Computed values

## SnO$_{2}$:Ce (P42/mnm, 2.08% of Sn sites, [Ce] = 5.7×10²⁰ cm⁻³), periodic dopants in the neutral charge state, lattice vectors of the r2SCAN-relaxed undoped host, spin-orbit effects omitted
TASK on r2SCAN geometries results
remark: not checked against measurements; other states lie between the host-like edges
theoretical gap between occupied and unoccupied bands of the doped supercell at the sampled k-points: 2.663 eV